Simulation summary

Crystal, Case, Functional, Remark, Result
Co_N in the outermost plane of the TiN(100) surface, off-site relaxation of Co, RPBE on rescaled rev-vdW-DF2 geometries, the same calculation in rev-vdW-DF2 missed its lab check on pure metals; a lower state may have been missed, "substitution energy (Co taken from ferromagnetic solid Co, N returned to gaseous NH3 minus 3/2 H2) 2.65 eV"
interstitial H in amorphous In-Ga oxide (In:Ga = 1:2), 180-atom sample no. 6, HISS + transition-state theory with r2SCAN prefactors, "a learned potential made the glass; the activation energy is too high, to judge by measurements", log10 of the Arrhenius prefactor of the diffusivity in cm²/s for charge +1 between 100 and 400 °C -2.0